Simulation summary

We ran PBE on Al2 Cu3 Pt3 in R-3m, rhombohedral and found that its density of states within about 0.2 eV of the Fermi level is 0.319 states/eV per atom.
We ran MACE-MPA-0 (machine-learned potential) on C1 Cr1 Nb1 Si1 in R3m, rhombohedral and found that its volume is 12 Å³/atom.
We ran rSCAN on ordered Ta1.5Nb1.5Br8 in Cm, monoclinic (+0.5% biaxial strain in the (001) plane) (remark: doubtful: the gap is so narrow that the bands may be crossed or inverted) and found that its computed band gap is 0.1 eV.
We ran PBEsol on Ni2 Pt1 Si4 Ti1 in Pm, monoclinic (remark: doubtful: it includes the strain energy of another functional's geometry) and found that its formation energy is -0.5 eV/atom.